Computed values

formula, space group, case, functional, D(E) averaged from about 0.4 eV below to about 0.4 eV above E_F [states/eV per atom]
Ti2RhPtCu2Al2, P-4m2, -, r²SCAN+SOC, 0.526
TiAl2, I41/amd, "Co substituting for Al (next to 8 Al and 4 Ti), 1 in 16", HSE06, 0.342
Cu2HgSnSe2Te2, "Fmm2, No. 42", -, LDA, 0.218
Mg4RhAu2Ag, "R-3m, No. 166", "neutral Au-site vacancy, simulation box of 32 atoms", r²SCAN, 0.330